Crystal; Symmetry; Case; Theory; Remark; Result
ZrAuGe2; P4/nmm; aluminum at the germanium position (next to 4 Ge and 4 Zr), site fraction 1/16; PBEsol; -; N(E) within ~0.4 eV of E_F 0.447 states/eV per atom
BaSO4; Pnma; (001) surface, 7.1 Å film; PBEsol; -; ionization potential 6.80 eV
Ba2YO3F; P4/nmm; (100)-oriented surface, 8.7 Å thin film; BLYP; -; E_surf 0.62 J m-2
Dy2Pd2Cd; P4/mbm; -; rMS-RPBEl; -; net magnetization 1.90 μ_B/atom
ordered In0.8Al0.2As; I-4; gallium at the indium position, site fraction 1/16; HSE06; -; "calculated maximum bandgap in the neighbourhood of the Fermi energy 0.945 eV; calculated occupied-unoccupied gap 0.945 eV"
IrRh5S8; I-4m2; neutral Rh-on-S antisite (next to 1 Ir and 3 Rh), 28-atom cell; HSE06; -; calculated occupied-unoccupied gap 0.000 eV
ordered MgHf0.5Zr0.5N2; P2/m; bismuth at the zirconium position, site fraction 1/4; SOGGA; -; energy of substitution 7.30 eV
Zr2VCo3; P63/mmc; (10-10)-oriented surface, 4.3 Å thin film; r2SCAN; doubtful; calculated band gap 0.00 eV
Ir4SbAs3Te4; P1; -; PBEsol; doubtful; m_h* (harmonic average over directions) 0.312 m0
FrTlCl3; Fm-3m; -; PET-MAD-S 1.6+D3(BJ) (machine-learned potential); -; formation energy from the elements -1.66 eV atom⁻¹
Sn4Si4CGe7; P1; antimony at the silicon position (site 4 of 4), site fraction 1/8; r2SCAN; -; energy of substitution 0.73 eV
Mg3CdZn3O7; Cm; neutral Zn vacancy (site 2 of 3), 28-atom cell; PBEsol; -; "calculated maximum bandgap in the neighbourhood of the Fermi energy 1.335 eV; calculated occupied-unoccupied gap 0.000 eV"
ordered CoNiGe0.5Si1.5; Fmm2; (110)-oriented surface, 6.6 Å thin film; PET-OMat-S (machine-learned potential); -; E_surf 1.06 J m-2
LiAg3Cl4; I-42m; -; GFN1-xTB (tight binding); -; bulk modulus B 38 GPa
Ca2Al2O5; Ima2; sodium at the aluminum position (4-fold site), site fraction 1/8; r²SCAN+D3(BJ)-ATM; doubtful: the moment doesn't fit the electron count, so bands are partly filled on this k-mesh; "total spin moment m_s of the cell 1.778 Bohr magnetons; largest single-site spin moment (m_max) 0.449 Bohr magnetons"
Pb4Sn3S5Se2; Cm; neutral lead-on-tin antisite (site 1 of 3), 42 atoms per supercell; r2SCAN; -; "mean radial displacement of the defect's first coordination shell (positive outward) 0.055 Å; largest displacement of a host atom 0.114 Å"
Pd2Au5AgHg; Cm; -; r2SCAN; -; "theoretical density 16.09 g/cc; ⟨d_NN⟩ 2.825 Å; a-axis lattice constant 9.216 Å; b-axis lattice constant 4.145 Å; unit-cell edge length c 8.623 Å; β (conventional cell) 109.3 deg"
Rb2BaSn2Se4; C2/m; phosphorus at the selenium position (6-fold site), site fraction 1/12; r2SCAN; -; energy of substitution 1.95 eV
KRb4AuO2Te; P4/mmm; -; PBEsol; -; ε(0) 8.6
La3Ti4O12; Amm2; neutral lanthanum-site vacancy (site 3 of 3), 38-atom host supercell, chemical potentials taken from the elemental phases; HSE06; doubtful: it includes the strain energy of another functional's geometry; energy of formation 6.51 eV
NbV2S6; Cm; -; r²SCAN+D3(BJ); -; calculated band gap 0.00 eV
ordered Sn0.5Si0.125Ge0.375; Pm; neutral germanium-site vacancy (next to 1 Si and 3 Sn), 32-atom host supercell, chemical potentials taken from the elemental phases; AM05; doubtful: it includes the strain energy of another functional's geometry; energy of formation 0.60 eV
Ni3In; I4/mmm; (100)-oriented surface, 3.8 Å thin film; r2SCAN; doubtful: it includes the strain energy of another functional's geometry; E_surf 1.58 J m-2
AgInSe2O8; C2/m; -; HSE06; -; "a-axis lattice constant 8.635 Å; b-axis lattice constant 5.600 Å; unit-cell edge length c 7.755 Å"
Al6P2As3Sb; P3m1; neutral phosphorus-on-arsenic antisite (site 3 of 3), 48-atom host supercell, chemical potentials taken from the elemental phases; PBEsol; -; energy of formation -0.23 eV
ordered Y3Ag2Al0.5Ga0.5; C2/m; -; HISS; -; calculated band gap 0.00 eV
Ru2NiB2; P4/mbm; copper at the ruthenium position, site fraction 1/16; optB86b-vdW; doubtful: it includes the strain energy of another functional's geometry; energy of substitution 0.75 eV
YNb2B6; P6/mmm; -; PET-OMat-S (machine-learned potential); -; softest optical mode frequency at q = 0 (negative if unstable) 206.0 cm^-1
K3TiNb2O9; P-3m1; neutral oxygen-site vacancy (next to 1 Nb and 1 Ti), 30-atom host supercell, chemical potentials taken from the elemental phases; MACE-MPA-0 (machine-learned potential); -; energy of formation 0.14 eV
Cu2ZnSiS3Se; Cm; (010)-oriented surface, 11.1 Å thin film; r2SCAN; -; ionization potential 5.70 eV
Sr2MgPd4Si3; P-4m2; -; HSEsol; -; N(E) within ~0.4 eV of E_F 0.398 states/eV per atom
Sc4RhNi2; R-3m; -; r2SCAN; -; "a-axis lattice constant 4.450 Å; unit-cell edge length c 21.79 Å; theoretical density 5.335 g/cc; ⟨d_NN⟩ 2.713 Å; shortest interatomic distance 2.680 Å"